DFT results

crystal  system  theory  remark  mean static electronic polarizability [Å³]
gaseous IrCp(CO)  name: carbonyl(cyclopentadienyl)iridium  ωB97M-V without VV10//ωB97X-D3(BJ)  not checked against measurements; a ground state's spin is unsure  16.0
gaseous InBr2  name: indium dibromide  ωB97M-V without VV10//ωB97X-D3(BJ)  not checked against measurements  13.2
gaseous CHF=CH  name: 2-fluorovinyl radical  ωB97M-V without VV10//ωB97X-D3(BJ)  not checked against measurements  4.03
gaseous MoH(CO)4  name: tetracarbonylhydridomolybdenum  ωB97M-V without VV10//ωB97X-D3(BJ)  not checked against measurements  17.0
gaseous GeMe3(tBu)  name: (tert-butyl)trimethylgermane  ωB97M-V without VV10//ωB97X-D3(BJ)  not checked against measurements  17.7
gaseous Mg(NH2)(NEt2)  name: amido(diethylamido)magnesium  ωB97M-V without VV10//ωB97X-D3(BJ)  not checked against measurements  14.2
gaseous GeFI2  name: fluorodiiodogermyl radical  ωB97M-V without VV10//ωB97X-D3(BJ)  not checked against measurements  16.0
gaseous SrBr  name: strontium monobromide  ωB97M-V without VV10//ωB97X-D3(BJ)  not checked against measurements  25.1
gaseous AsH(NHMe)2  name: bis(methylamino)arsine  ωB97M-V without VV10//ωB97X-D3(BJ)  not checked against measurements  11.3
gaseous GaMe2(OH2)  name: aquadimethylgallium  ωB97M-V without VV10//ωB97X-D3(BJ)  not checked against measurements  12.0
gaseous BF3(NH3)  name: amminetrifluoroboron  ωB97M-V without VV10//ωB97X-D3(BJ)  not checked against measurements  4.18
gaseous Rh(acac)(chd)  name: (acetylacetonato)(1,3-cyclohexadiene)rhodium  ωB97M-V without VV10//ωB97X-D3(BJ)  not checked against measurements  25.6
gaseous TaOCl  name: chlorooxotantalum  ωB97M-V without VV10//ωB97X-D3(BJ)  not checked against measurements; a ground state's spin is unsure; spin-contaminated; lacks the spin-orbit correction  10.9
gaseous Cu(C2H4)  name: (ethylene)copper  ωB97M-V without VV10//ωB97X-D3(BJ)  not checked against measurements  11.9
gaseous Mg(OH)  name: hydroxomagnesium  ωB97M-V without VV10//ωB97X-D3(BJ)  not checked against measurements  8.13
gaseous Y(iPr-fmd)2  name: bis(N,N'-diisopropylformamidinato)yttrium  ωB97M-V without VV10//ωB97X-D3(BJ)  not checked against measurements  43.7
gaseous Ga(NH2)  name: amidogallium  ωB97M-V without VV10//ωB97X-D3(BJ)  not checked against measurements  7.00
gaseous Ti(OiPr)4  name: tetraisopropoxotitanium (TTIP)  ωB97M-V without VV10//ωB97X-D3(BJ)  not checked against measurements  30.3
gaseous AlH(nBu)  name: butylhydridoaluminium  ωB97M-V without VV10//ωB97X-D3(BJ)  not checked against measurements  13.8
gaseous Ni(CO)3(PF3)  name: tricarbonyl(trifluorophosphine)nickel  ωB97M-V without VV10//ωB97X-D3(BJ)  not checked against measurements  14.2
gaseous Ga(NEtMe)2  name: bis(ethylmethylamido)gallium  ωB97M-V without VV10//ωB97X-D3(BJ)  not checked against measurements  19.8
gaseous TiCl(OH)  name: chloro(hydroxo)titanium  ωB97M-V without VV10//ωB97X-D3(BJ)  not checked against measurements  8.94
gaseous GeCl2(OH2)  name: aquadichlorogermanium  ωB97M-V without VV10//ωB97X-D3(BJ)  not checked against measurements  10.5
gaseous Ph  name: phenyl radical  ωB97M-V without VV10//ωB97X-D3(BJ)  not checked against measurements  10.0
gaseous HfCl3(NiPr2)  name: trichloro(diisopropylamido)hafnium  ωB97M-V without VV10//ωB97X-D3(BJ)  not checked against measurements  24.0
gaseous Rh(C5Me5)(C2H4)  name: (ethylene)(pentamethylcyclopentadienyl)rhodium  ωB97M-V without VV10//ωB97X-D3(BJ)  not checked against measurements  26.1
gaseous ZnMe(OEt)  name: ethoxo(methyl)zinc  ωB97M-V without VV10//ωB97X-D3(BJ)  not checked against measurements  10.1
gaseous GaCl3(OMe2)  name: trichloro(dimethyl ether)gallium  ωB97M-V without VV10//ωB97X-D3(BJ)  not checked against measurements  14.7
gaseous MoCl5(NHMe)  name: pentachloro(methylamido)molybdenum  ωB97M-V without VV10//ωB97X-D3(BJ)  not checked against measurements  23.3
gaseous Zn(O2CH)  name: (formato)zinc  ωB97M-V without VV10//ωB97X-D3(BJ)  not checked against measurements  7.46
gaseous Te(OH)(OMe)  name: hydroxo(methoxo)tellurium  ωB97M-V without VV10//ωB97X-D3(BJ)  not checked against measurements  9.18
gaseous SiMe3(OEt)  name: ethoxytrimethylsilane  ωB97M-V without VV10//ωB97X-D3(BJ)  not checked against measurements  13.9